Relaxed structures from a DFT study of Mg on Si's site at the perfect screw dislocation in SiC (F-43m)

They can include metastable forms and reference structures, such as a clean host or a free molecule. Learned potentials proposed many of the starting structures, and made any amorphous part.

The defect in the dipole's cell (C288MgSi287), relaxed in r2SCAN:
576
Lattice="16.3671 -15.1168 1.5399 15.8743 15.1168 -1.5401 0 0 12.3218" pbc="T T T"
Si 23.152 7.871 -0.739
C 10.641 7.187 -0.573
C 21.359 7.276 -0.58
Si 10.643 5.304 -0.522
Si 12.422 7.827 -0.464
Si 19.55 10.426 -0.453
C 14.236 4.706 -0.382
C 19.58 4.76 -0.431
Si 16.01 5.356 -0.374
C 16.001 7.243 -0.406
Si 17.779 7.891 -0.433
C 12.421 9.712 -0.433
C 17.771 9.779 -0.39
Si 14.194 10.362 -0.359
Si 14.263 2.82 -0.274
C 14.176 12.248 -0.242
Si 15.937 12.908 -0.212
C 10.921 -0.393 0.045
Si 31.335 0.303 0.034
Si 23.093 0.403 -0.027
C 15.879 14.795 -0.016
Si 4.423 0.37 0.071
Si 10.875 -2.281 0.293
Si 21.491 -2.186 0.316
C 4.374 2.249 0.298
Si 27.685 2.777 0.337
C 25.904 2.11 0.431
C 9.126 -2.991 0.524
Si 6.148 2.871 0.501
C 23.389 -5.369 0.629
Si 9.093 -4.818 0.604
C 6.143 4.757 0.576
Si 24.061 5.344 0.706
C 24.064 7.231 0.746
C 7.283 -5.362 0.847
C 25.218 -2.946 0.779
Si 7.938 5.345 0.807
C 7.943 7.234 0.756
Si 25.183 -4.798 0.865
C 22.26 4.78 0.933
Si 9.737 7.836 0.922
Si 22.254 2.918 1.009
Si 20.462 7.908 0.996
C 20.46 9.798 1.042
Si 5.422 -2.135 1.149
C 8.27 -0.461 1.12
C 9.805 2.145 1.071
C 11.553 4.684 1.063
Si 13.332 5.326 1.132
Si 18.684 5.383 1.117
C 13.323 7.213 1.095
C 18.679 7.27 1.091
Si 15.101 7.86 1.135
Si 11.52 10.344 1.093
C 3.65 -2.799 1.208
Si 26.93 -2.275 1.246
C 20.491 2.248 1.219
Si 11.576 2.796 1.174
C 16.909 4.735 1.176
C 15.092 9.746 1.174
Si 16.866 10.397 1.176
C 15.165 2.192 1.304
Si 16.931 2.848 1.282
C 16.839 12.284 1.291
C 26.801 -0.397 1.506
C 18.747 -0.296 1.528
Si 9.947 0.267 1.459
Si 15.224 0.306 1.506
Si 20.481 0.357 1.45
C 13.471 -0.352 1.552
C 5.318 -0.255 1.579
Si 1.752 0.339 1.556
Si 28.64 0.269 1.575
Si 13.515 -2.238 1.741
C 15.408 -12.927 1.757
Si 17.175 -12.269 1.776
C 11.752 -2.889 1.849
C 17.072 -2.837 1.754
Si 18.837 -2.183 1.757
C 28.596 2.155 1.824
Si 3.477 2.878 1.84
C 17.152 -10.384 1.878
Si 13.574 -9.797 1.921
Si 18.928 -9.737 1.936
Si 15.343 -7.26 1.916
C 15.33 -5.374 1.876
Si 17.105 -4.724 1.87
C 22.335 -2.832 1.888
C 11.791 -10.446 1.99
C 13.564 -7.909 1.956
C 18.919 -7.854 1.958
Si 20.701 -7.214 2.049
C 20.686 -5.336 1.99
Si 11.762 -4.774 1.957
Si 8.18 -2.249 2.01
Si 9.983 -7.287 2.126
C 9.984 -5.408 2.123
Si 22.475 -4.684 2.084
Si 6.998 0.447 2.105
C 7.054 2.311 2.093
Si 24.985 2.803 2.111
C 24.98 4.694 2.174
Si 23.155 7.879 2.34
Si 6.376 -4.695 2.45
C 8.859 4.702 2.421
C 26.106 -5.4 2.453
C 6.385 -2.793 2.543
Mg 24.274 -2.131 2.509
C 23.177 2.309 2.512
Si 8.859 2.809 2.489
Si 21.362 5.393 2.513
C 10.638 7.209 2.507
C 21.363 7.277 2.502
Si 23.102 0.44 2.57
C 19.583 4.76 2.65
Si 10.645 5.32 2.556
Si 12.421 7.839 2.616
Si 17.778 7.889 2.647
C 12.415 9.725 2.649
Si 19.549 10.421 2.627
C 14.232 4.702 2.698
Si 16.008 5.353 2.706
C 16 7.24 2.674
C 17.77 9.776 2.689
Si 14.191 10.37 2.723
C 27.885 -2.888 2.751
Si 2.729 -2.175 2.814
C 12.481 2.159 2.777
C 17.831 2.224 2.842
Si 14.255 2.814 2.807
Si 19.597 2.875 2.757
C 14.171 12.258 2.84
Si 29.644 -2.238 2.855
Si 15.934 12.912 2.87
C 21.422 -0.258 3.019
Si 12.533 0.278 3.041
Si 17.872 0.336 3.038
C 10.73 -0.376 3.13
C 29.592 -0.351 3.056
C 2.631 -0.292 3.062
C 16.125 -0.323 3.073
Si 31.347 0.308 3.093
Si 4.366 0.362 3.143
C 15.87 14.799 3.068
Si 26.099 0.294 3.207
C 18.078 -12.891 3.293
Si 14.501 -12.305 3.331
C 14.416 -2.867 3.296
Si 16.178 -2.209 3.262
C 14.476 -10.416 3.436
Si 16.254 -9.764 3.427
C 18.011 -5.34 3.436
Si 14.437 -4.752 3.409
C 19.758 -2.803 3.364
Si 10.832 -2.252 3.373
Si 21.541 -2.144 3.372
C 4.373 2.253 3.378
Si 27.712 2.81 3.432
C 19.831 -10.354 3.484
C 16.243 -7.876 3.457
Si 12.669 -7.285 3.514
Si 18.023 -7.228 3.481
C 12.664 -5.401 3.482
Si 19.794 -4.694 3.487
C 25.942 2.177 3.541
Si 10.894 -9.807 3.577
Si 21.611 -9.718 3.62
C 10.889 -7.926 3.621
C 21.612 -7.835 3.623
C 9.044 -2.82 3.599
Si 6.138 2.929 3.59
C 23.411 -5.322 3.707
Si 9.064 -4.743 3.681
C 6.14 4.79 3.662
Si 23.404 -7.219 3.773
C 24.396 -0.188 3.759
Si 24.059 5.342 3.786
C 7.944 7.247 3.836
C 24.063 7.23 3.823
C 7.279 -5.345 3.927
Si 7.941 5.357 3.886
Si 25.227 -4.75 3.964
C 22.264 4.757 4.02
Si 9.738 7.843 4.014
Si 22.267 2.874 4.111
C 11.547 4.675 4.141
Si 20.458 7.906 4.076
C 20.452 9.791 4.123
C 25.353 -2.94 4.152
Si 5.423 -2.156 4.226
C 9.785 2.118 4.172
Si 13.329 5.322 4.211
Si 18.683 5.382 4.197
C 13.322 7.211 4.172
C 18.677 7.268 4.171
Si 15.101 7.86 4.214
Si 11.522 10.348 4.188
C 3.65 -2.809 4.286
Si 27.033 -2.27 4.336
C 20.496 2.248 4.301
Si 11.566 2.781 4.26
C 16.909 4.735 4.255
C 15.093 9.747 4.252
Si 16.868 10.399 4.255
C 15.164 2.192 4.38
Si 16.93 2.848 4.36
C 16.843 12.287 4.37
Si 20.539 0.366 4.531
C 13.47 -0.355 4.599
C 27.067 -0.373 4.603
C 5.26 -0.289 4.635
C 18.779 -0.287 4.608
Si 1.752 0.341 4.646
Si 15.22 0.304 4.567
Si 6.979 0.42 4.621
Si 9.9 0.242 4.716
Si 28.757 0.29 4.66
C 15.413 -12.922 4.833
C 17.084 -2.831 4.838
Si 13.512 -2.24 4.809
Si 18.853 -2.172 4.847
Si 17.18 -12.266 4.853
C 11.748 -2.895 4.906
C 28.632 2.175 4.907
Si 3.477 2.878 4.923
C 17.157 -10.379 4.958
Si 13.583 -9.784 5.004
Si 18.934 -9.731 5.016
C 13.57 -7.899 5.039
C 18.928 -7.845 5.038
Si 15.348 -7.254 4.998
C 15.336 -5.368 4.959
Si 11.761 -4.777 5.024
Si 17.112 -4.718 4.952
C 11.804 -10.423 5.076
Si 20.712 -7.205 5.128
C 20.706 -5.316 5.073
C 22.51 -2.791 5.059
Si 9.982 -7.288 5.188
C 9.981 -5.409 5.172
Si 22.498 -4.686 5.182
C 7.043 2.243 5.15
Si 24.963 2.812 5.209
Si 8.172 -2.3 5.267
C 24.405 -0.396 5.278
C 24.971 4.701 5.259
Si 23.152 7.872 5.421
Si 6.366 -4.708 5.538
Si 24.329 -2.27 5.476
C 8.85 4.694 5.497
C 26.108 -5.396 5.565
C 6.366 -2.821 5.645
C 8.262 -0.47 5.605
C 23.163 2.257 5.628
Si 8.839 2.801 5.566
Si 10.643 5.307 5.635
Si 21.358 5.399 5.586
C 10.643 7.19 5.583
C 21.359 7.277 5.578
C 19.581 4.759 5.729
Si 12.424 7.83 5.696
Si 17.779 7.891 5.728
C 12.424 9.714 5.73
Si 19.55 10.426 5.708
Si 19.595 2.875 5.835
C 14.237 4.706 5.777
Si 16.011 5.356 5.786
C 16.001 7.243 5.754
C 17.771 9.779 5.77
Si 14.196 10.365 5.805
C 27.91 -2.886 5.874
Si 2.735 -2.169 5.893
C 12.499 2.162 5.857
C 17.828 2.224 5.921
Si 14.263 2.82 5.886
C 14.187 12.251 5.928
Si 29.656 -2.235 5.959
Si 15.943 12.91 5.953
C 2.662 -0.285 6.147
C 16.11 -0.32 6.148
C 21.377 -0.285 6.124
Si 12.616 0.278 6.118
Si 17.867 0.337 6.108
Si 26.055 0.263 6.104
C 15.886 14.797 6.148
C 10.921 -0.393 6.205
C 29.608 -0.348 6.173
Si 31.353 0.311 6.194
Si 4.423 0.37 6.231
Si 23.078 0.449 6.218
Si 16.173 -2.206 6.339
C 18.077 -12.889 6.375
Si 14.519 -12.289 6.414
C 14.407 -2.861 6.375
C 19.774 -2.806 6.447
C 14.488 -10.404 6.517
Si 16.262 -9.757 6.508
C 16.25 -7.871 6.537
C 18.018 -5.338 6.517
Si 14.433 -4.748 6.489
Si 10.874 -2.281 6.453
Si 21.551 -2.152 6.491
C 4.375 2.25 6.458
Si 27.697 2.793 6.503
C 19.831 -10.353 6.566
Si 12.666 -7.279 6.595
Si 18.028 -7.224 6.562
C 12.656 -5.393 6.562
Si 19.799 -4.693 6.57
C 25.916 2.134 6.604
Si 10.89 -9.798 6.659
Si 21.609 -9.713 6.71
C 10.881 -7.909 6.702
C 21.61 -7.831 6.709
C 9.126 -2.99 6.684
Si 6.148 2.871 6.66
C 6.143 4.757 6.736
C 23.403 -5.331 6.802
Si 9.093 -4.817 6.764
Si 23.404 -7.226 6.86
Si 24.062 5.353 6.87
C 7.943 7.231 6.916
C 24.064 7.237 6.908
C 7.283 -5.361 7.007
Si 7.938 5.342 6.965
Si 25.19 -4.73 7.053
C 22.257 4.795 7.098
Si 9.738 7.827 7.075
C 25.173 -2.801 7.155
C 9.804 2.144 7.23
Si 22.255 2.939 7.182
C 11.554 4.679 7.219
Si 20.462 7.908 7.156
C 20.46 9.799 7.202
Si 5.421 -2.136 7.31
C 8.269 -0.462 7.281
Si 11.576 2.793 7.333
C 16.909 4.736 7.336
Si 13.332 5.324 7.291
Si 18.685 5.383 7.278
C 13.324 7.21 7.254
C 18.68 7.27 7.251
Si 15.101 7.858 7.295
C 15.092 9.745 7.336
Si 11.52 10.34 7.254
Si 16.866 10.396 7.338
C 3.649 -2.799 7.369
Si 26.966 -2.25 7.392
C 20.493 2.253 7.383
Si 16.93 2.848 7.442
C 15.164 2.193 7.464
C 16.839 12.282 7.457
Si 9.946 0.266 7.619
Si 20.479 0.36 7.617
C 13.471 -0.352 7.712
C 26.872 -0.37 7.664
C 5.316 -0.256 7.74
C 18.745 -0.293 7.69
Si 1.756 0.34 7.718
Si 15.223 0.306 7.665
Si 28.669 0.284 7.733
C 15.418 -12.918 7.919
Si 17.182 -12.263 7.937
C 17.079 -2.833 7.913
Si 13.514 -2.237 7.9
Si 18.846 -2.177 7.923
C 17.159 -10.377 8.039
C 15.334 -5.37 8.036
Si 17.11 -4.72 8.03
C 11.751 -2.888 8.009
C 28.609 2.166 7.986
Si 3.477 2.876 8.001
Si 13.58 -9.79 8.082
Si 18.934 -9.731 8.097
C 13.568 -7.903 8.116
C 18.927 -7.844 8.12
Si 15.347 -7.256 8.076
Si 11.762 -4.772 8.117
C 11.797 -10.434 8.152
Si 20.71 -7.204 8.212
C 20.705 -5.314 8.158
C 22.5 -2.784 8.177
Si 8.18 -2.249 8.171
Si 9.984 -7.283 8.288
C 9.984 -5.406 8.284
Si 22.497 -4.689 8.279
Si 6.997 0.445 8.266
C 7.052 2.308 8.253
Si 24.981 2.813 8.282
C 24.98 4.701 8.337
Si 23.154 7.882 8.503
C 26.109 -5.41 8.611
Si 6.376 -4.694 8.611
Si 8.858 2.804 8.648
C 8.858 4.694 8.58
C 6.385 -2.793 8.704
Si 24.295 -2.244 8.722
Si 23.101 0.461 8.677
C 23.172 2.326 8.684
Si 10.646 5.308 8.713
Si 21.36 5.399 8.678
C 10.641 7.193 8.659
C 21.361 7.281 8.665
C 19.582 4.763 8.812
C 16 7.239 8.835
Si 12.421 7.83 8.775
Si 17.778 7.888 8.809
C 12.414 9.718 8.808
Si 19.549 10.42 8.789
C 27.88 -2.892 8.915
C 12.48 2.159 8.938
Si 19.594 2.878 8.919
C 14.232 4.701 8.859
Si 16.008 5.352 8.867
C 17.77 9.775 8.851
Si 14.189 10.365 8.884
Si 2.729 -2.176 8.977
Si 29.642 -2.238 9.019
C 17.829 2.226 9.003
Si 14.255 2.813 8.968
C 14.161 12.253 9.005
Si 15.929 12.91 9.035
C 29.598 -0.352 9.219
C 2.63 -0.293 9.226
C 16.123 -0.322 9.232
C 21.425 -0.254 9.182
Si 12.532 0.278 9.201
Si 17.869 0.339 9.198
C 15.863 14.795 9.234
C 10.729 -0.376 9.291
Si 26.068 0.267 9.32
Si 31.349 0.307 9.256
Si 4.365 0.359 9.305
Si 16.173 -2.209 9.418
C 18.079 -12.89 9.455
Si 14.508 -12.298 9.492
C 14.412 -2.867 9.454
C 19.758 -2.799 9.524
Si 10.832 -2.252 9.534
C 4.371 2.249 9.54
C 14.48 -10.41 9.597
C 19.828 -10.358 9.645
Si 16.257 -9.761 9.588
C 16.245 -7.874 9.618
Si 18.024 -7.227 9.643
C 12.663 -5.4 9.642
C 18.011 -5.339 9.597
Si 14.436 -4.751 9.568
Si 21.53 -2.141 9.576
C 24.384 -0.458 9.637
Si 27.699 2.796 9.589
Si 10.895 -9.804 9.738
Si 12.669 -7.284 9.675
Si 19.791 -4.692 9.652
C 25.927 2.145 9.698
Si 21.608 -9.727 9.781
C 10.889 -7.923 9.782
C 21.606 -7.847 9.785
Si 9.064 -4.742 9.842
C 9.044 -2.819 9.76
Si 6.135 2.922 9.751
C 6.136 4.78 9.824
Si 23.398 -7.25 9.94
C 23.401 -5.366 9.881
Si 24.056 5.342 9.948
Si 7.939 5.34 10.048
C 7.941 7.221 9.999
C 24.062 7.23 9.985
C 7.279 -5.343 10.089
Si 25.212 -4.828 10.125
C 25.242 -2.997 10.186
C 22.261 4.76 10.185
Si 9.739 7.805 10.168
Si 20.458 7.907 10.239
C 9.784 2.116 10.334
Si 22.265 2.875 10.268
C 11.546 4.672 10.303
C 13.321 7.208 10.334
C 18.677 7.268 10.333
C 20.453 9.792 10.286
Si 11.512 10.324 10.345
C 3.651 -2.81 10.448
Si 5.423 -2.157 10.388
Si 11.565 2.78 10.422
C 16.908 4.735 10.417
Si 13.328 5.32 10.373
Si 18.682 5.382 10.359
Si 15.1 7.857 10.375
C 15.092 9.745 10.413
Si 16.867 10.397 10.416
Si 26.986 -2.288 10.464
C 15.163 2.192 10.542
C 20.493 2.251 10.463
Si 16.929 2.848 10.522
C 16.841 12.285 10.531
C 27.036 -0.399 10.735
Si 15.218 0.304 10.728
Si 20.536 0.37 10.69
C 13.469 -0.355 10.761
C 5.259 -0.291 10.797
C 18.774 -0.288 10.767
Si 1.748 0.338 10.81
Si 28.732 0.274 10.81
Si 6.979 0.418 10.783
Si 9.9 0.241 10.878
C 15.413 -12.923 10.995
Si 17.179 -12.268 11.015
C 17.067 -2.833 10.991
Si 13.51 -2.241 10.969
Si 18.829 -2.176 10.998
C 17.154 -10.383 11.119
C 15.331 -5.371 11.119
Si 17.104 -4.72 11.111
C 11.747 -2.896 11.066
C 28.62 2.159 11.064
Si 3.473 2.873 11.085
C 11.799 -10.433 11.236
Si 13.578 -9.79 11.164
Si 18.93 -9.738 11.177
C 13.567 -7.904 11.199
C 18.92 -7.853 11.199
Si 15.345 -7.257 11.158
C 20.69 -5.334 11.234
Si 11.76 -4.778 11.185
C 22.459 -2.827 11.214
Si 9.981 -7.289 11.349
Si 20.702 -7.219 11.291
C 9.98 -5.409 11.333
Si 22.476 -4.718 11.345
C 24.373 -0.485 11.315
C 7.042 2.241 11.313
Si 8.173 -2.3 11.429
Si 24.96 2.795 11.356
C 24.968 4.69 11.417
Si 24.264 -2.326 11.593
C 26.11 -5.447 11.703
Si 6.366 -4.708 11.7
Si 8.839 2.798 11.729
C 8.849 4.69 11.662
Si 21.357 5.397 11.748
C 6.366 -2.821 11.807
C 8.263 -0.471 11.767
C 23.163 2.231 11.777
C 27.859 -2.907 12.013
C 12.499 2.163 12.02
Si 19.592 2.875 11.996
Si 2.734 -2.17 12.054
Si 29.629 -2.244 12.115
C 17.826 2.224 12.083
Si 26.003 0.229 12.219
C 29.578 -0.359 12.333
C 2.66 -0.287 12.309
C 16.109 -0.322 12.31
C 21.375 -0.296 12.285
Si 12.616 0.278 12.28
Si 17.866 0.336 12.269
C 18.073 -12.893 12.537
C 14.403 -2.863 12.536
Si 16.168 -2.209 12.499
Si 14.509 -12.298 12.572
Si 14.43 -4.75 12.649
C 19.721 -2.817 12.58
C 14.481 -10.413 12.678
C 19.825 -10.36 12.727
Si 16.255 -9.764 12.669
C 16.242 -7.879 12.698
Si 18.019 -7.233 12.723
C 12.654 -5.396 12.723
C 18.002 -5.348 12.675
Si 19.778 -4.703 12.728
Si 10.886 -9.806 12.818
Si 12.664 -7.283 12.756
Si 21.604 -9.724 12.871
C 10.879 -7.915 12.862
C 21.601 -7.846 12.869
Si 23.395 -7.25 13.02
